1. β-cadmium indium selenide (No. 82): r²SCAN electron effective mass 0.14 m_e [experimental value: CdIn2Se4 (phase not stated): electron mass 0.15 m_e (approximate, nearly independent of composition across the CdIn2Se4-CdIn2Te4 alloys, thermoelectric power)]